{"compound": "ZrTiO4", "space_group": "Pc", "method": "r2SCAN", "mean distance between the titanium site and the 7 closest atoms [Å]": 2.135}